Simulation summary

α-quartz SiO2(0001) with 9.7 geminal silanols per nm², ordered monolayer of the aminosilane C16H37NSi (O-H* + R-SiMe2(NMe2) → O-SiMe2R* + HNMe2, R = dodecyl), 2.44 molecules per nm², 2 per cell
functional: BEEF-vdW on rev-vdW-DF2 geometries
remark: this kind of calculation missed its lab check; such changes were mostly too negative
surface-dipole contribution to the work function change on coating (vacuum-level step, no band bending): -0.97 eV

Pca2₁ HfO<sub>2</sub> with 6.25% Si on the cation sites, (001) epitaxial film, biaxial strain of -1%, alloy modelled by one Hf<sub>30</sub>Si<sub>2</sub>O<sub>64</sub> SQS, spatially uniform switching where the spacer layers turn polar and the polar layers turn into spacers
functional: HSE06 on r2SCAN+rVV10 geometries
calculated bandgap (at the transition state): 6.31 eV

gaseous Ir(OMe)2, name: dimethoxoiridium
functional: PBE0-D3(BJ)//ωB97X-D3(BJ)
remark: not checked against measurements; a ground state's spin is unsure
first vertical ionization energy: 8.00 eV
adiabatic ionization potential: 7.36 eV
VEA: 1.10 eV
adiabatic electron affinity: 1.66 eV

gaseous Rh(PF3)⁺, triplet, cation of: (trifluorophosphine)rhodium
functional: ωB97X-D3(BJ)
Hirshfeld charge of the rhodium atom: 0.68 e
Hirshfeld charge on the PF3 ligand: 0.32 e
unpaired spin population on rhodium from Hirshfeld analysis: 1.91
Hirshfeld spin population on the trifluorophosphine ligand: 0.09